DFT (PBEsol) predicts that Ru at the Σ5 symmetric tilt grain boundary on the (310) plane with [001] tilt axis in fcc Cu (one solute atom per 0.81 nm²) (remark: only its sign in r2SCAN was checked against measurements) has a ΔW_sep per solute atom (Rice-Wang), as-cleaved solute site, negative for embrittlement of 1.03 eV. RPBE predicts that Al at the bcc Mo Σ13 (510)[001] symmetric tilt boundary (one solute atom per 0.76 nm²) (remark: only its sign in r2SCAN was checked against measurements) has a Rice-Wang strengthening energy per solute atom (positive = strengthening, negative = embrittling), solute in its most stable site on either fracture surface of -0.87 eV.